DFT results

We ran transition-state theory on optB88-vdW//r2SCAN+rVV10 on the reaction AlMe2(OiPr) → AlC4H10O* + CH3* (AlMe2(OiPr) = isopropoxodimethylaluminium) at a full inhibitor layer of acetylacetone (enol) (bound by Hacac → C5H7O2* + ½ H2; 2.7 per nm²) on clean (110) surface of tungsten (1.48 nm² cell, gas at 10 Pa) (remark: not checked against measurements; from a constrained structure, not a true saddle; the product can fall back, so it assumes a further step that takes 1 s; with estimated vibrations) and found that its log10(r$_{net}$ / s⁻¹) per site at 150 °C, competing reactions neglected is -17.0, its log10(r$_{net}$ / s⁻¹) per site at 250 °C, competing reactions neglected is -15.8 and its log10(r$_{net}$ / s⁻¹) per site at 350 °C, competing reactions neglected is -15.8. When the reaction O-H* + Ru(EtCp)2 → O-Ru(EtCp)* + EtCpH (Ru(EtCp)2 = bis(ethylcyclopentadienyl)ruthenium) at a full inhibitor layer of methanesulfonic acid (bound by MeSO3H + OH* → CH3SO3* + H2O; 3.4 per nm²) on amorphous SiO2 with 4.1 OH per nm² (1.45 nm² cell, gas at 10 Pa) is calculated with transition-state theory on HSE06-D3(BJ)//r2SCAN+rVV10 (remark: not checked against measurements; a spectator ligand has slipped on or left its metal; one patch of a glass that a learned potential made; the slab has a lower form; with estimated vibrations), the log10(r$_{net}$ / s⁻¹) per site at 150 °C, competing reactions neglected is -42.5, the log10(r$_{net}$ / s⁻¹) per site at 250 °C, competing reactions neglected is -35.0 and the log10(r$_{net}$ / s⁻¹) per site at 350 °C, competing reactions neglected is -29.8. We ran transition-state theory on r2SCAN+rVV10 on the reaction Mo(C6H6)2 → Mo(C6H6)* + C6H6 at a full inhibitor layer of acetylacetone (enol) (bound by Hacac + OH* → C5H7O2* + H2O; 3.6 per nm²), less one molecule per cell, on amorphous Al$_2$O$_3$ film surface with an areal OH density of 7.2/nm² (1.11 nm² cell, gas at 10 Pa) (remark: not checked against measurements; a lower path may exist; a structure isn't fully relaxed; from a constrained structure, not a true saddle; one patch of a glass that a learned potential made; the constraint may raise the top; the slab has a lower form; the true top may be higher; with estimated vibrations) and found that its log10(r$_{net}$ / s⁻¹) per site at 150 °C, competing reactions neglected is -21.4, its log10(r$_{net}$ / s⁻¹) per site at 250 °C, competing reactions neglected is -17.0 and its log10(r$_{net}$ / s⁻¹) per site at 350 °C, competing reactions neglected is -14.1. When the reaction [C4H7O2]* + HfCp(NMe2)3 → NMe2* + [C4H7O2]Hf(C5H5)(NMe2)2* (HfCp(NMe2)3 = (cyclopentadienyl)tris(dimethylamido)hafnium) at a full inhibitor layer of butanoic acid (bound by nPrCOOH → C4H7O2* + ½ H2; 6.3 per nm²) on clean (0001) surface of ruthenium (1.57 nm² cell, gas at 10 Pa) is calculated with transition-state theory on optB88-vdW//r2SCAN+rVV10 (remark: not checked against measurements; a surface atom is drawn up, over an unknown barrier; from a constrained structure, not a true saddle; its electronic state is in doubt; the final products' energy is unknown; with estimated vibrations), the log10(r$_{net}$ / s⁻¹) per site at 150 °C, competing reactions neglected is -140.1, the log10(r$_{net}$ / s⁻¹) per site at 250 °C, competing reactions neglected is -114.7 and the log10(r$_{net}$ / s⁻¹) per site at 350 °C, competing reactions neglected is -97.4. We ran transition-state theory on optB88-vdW//r2SCAN+rVV10 on the reaction O-H* + Hf(NMe2)4 → O-Hf(NMe2)3* + HNMe2 (Hf(NMe2)4 = tetrakis(dimethylamido)hafnium) at a full inhibitor layer of (dimethylamino)trimethylsilane (bound by SiMe3(NMe2) + H* → SiC3H9* + C2H7N; 2.0 per nm²) on beta-Si$_3$N$_4$ (0001) with 6.0 OH and 6.0 NH groups per nm² (1.50 nm² cell, gas at 10 Pa) (remark: not checked against measurements; from a constrained structure, not a true saddle; the slab has a lower form; with estimated vibrations) and found that its log10(r$_{net}$ / s⁻¹) per site at 150 °C, competing reactions neglected is -8.8, its log10(r$_{net}$ / s⁻¹) per site at 250 °C, competing reactions neglected is -7.7 and its log10(r$_{net}$ / s⁻¹) per site at 350 °C, competing reactions neglected is -6.9.